Computed values

| Formula | Space group | Functional | Remark | Computed difference between the minimum direct gap and the fundamental gap with the TASK functional [eV] |
|---|---|---|---|---|
| BaAu2S2 | I4_1/amd | TASK | - | 0.00 |
| ZnInGaS4 | I-4 | TASK | - | 0.00 |
| CaZnSiO4·H2O | Cc | TASK | - | 0.00 |
| ScAsTe | Pnma | TASK | - | 0.05 |
| AgHg2BS4 | Pmn21 | TASK | - | 0.00 |
| brownmillerite Sr2In2O5 | Ima2 | TASK | - | 0.00 |
| ZnIn2GeN4 | I-42m | TASK | - | 0.00 |
| LuTiTaO6 | P2_1/c | TASK | - | 0.00 |
| LiSrAs | Pnma | TASK | - | 0.00 |
| Ca5Cr2N7 | P-1 | TASK | - | 0.02 |
| Na2PtO2 | Immm | TASK | - | 0.40 |
| Ho3GaS6 | Cmc2_1 | TASK | 4f levels left out | 0.05 |
| SrCaSn | Pnma | TASK | - | 0.00 |
| 2H delafossite silver aluminate | - | TASK | - | 1.09 |
| K2GeAs2 | Ibam | TASK | - | 0.02 |
| orthorhombic potassium niobate | - | TASK | - | 0.91 |
| Ag8SiS6 | Pna2_1 | TASK | - | 0.00 |
| KPd2O3 | R-3m | TASK | - | 0.28 |
| Ba3ZnO4 | Pnma | TASK | - | 0.00 |
| Sr2SnSe2S2 | Ama2 | TASK | - | 0.04 |
| RbLiTiF6 | P312 | TASK | - | 0.00 |
| BaSe3 (barium triselenide) | P-42_1m | TASK | - | 0.02 |
| garnet-type Ca3Ga2Ge3O12 | - | TASK | - | 0.00 |
| Ba2Sn3O8 | C2/m | TASK | - | 0.53 |
| rhombohedral cadmium metastannate | - | TASK | - | 0.09 |
| Mg2ZnAs2 | P3m1 | TASK | - | 0.09 |
| Mg2Al2Se5 | P-3m1 | TASK | - | 0.00 |
| In2TiO5 (indium titanate) | Pnma | TASK | - | 0.02 |
| Cu2MgIn2S5 | Cm | TASK | - | 0.00 |
| Sr3CdO4 | R-3c | TASK | - | 0.00 |
| In2GeSe | I-42d | TASK | - | 0.00 |
| MoSeS | R3m | TASK | - | 0.58 |